Q: What does LDA give for ThCr2Si2-type BaRh2As2 (space group I4/mmm) (+1% uniaxial strain along [001])?
A: The average DOS within approximately ±0.2 eV of the Fermi level is 0.696 states/eV per atom.

Q: What does PBEsol give for CsLaO2 (space group R-3m)?
A: The directionally averaged hole effective mass (harmonic mean) is 1.070 m0.